Computed values

| Crystal | Space group | Case | Theory | Remark | E_form [eV] |
|---|---|---|---|---|---|
| Al5PAs2Sb2 | R3m | neutral Al monovacancy (site 1 of 5), 40-atom supercell, referenced to the pure elements | r2SCAN | doubtful | 3.50 |
| HfTi5Nb2N8 | I4/mmm | neutral N self-interstitial, 32-atom supercell, referenced to the pure elements | HSE06 | doubtful: it includes the strain energy of another functional's geometry | 3.32 |
| HfAuAg | I4mm | neutral Ag monovacancy, 27-atom supercell, referenced to the pure elements | r2SCAN+rVV10 | - | 1.01 |
| Cs2SrCdCl6 | Fm-3m | neutral Cl monovacancy, 30-atom supercell, referenced to the pure elements | PBEsol | - | 3.68 |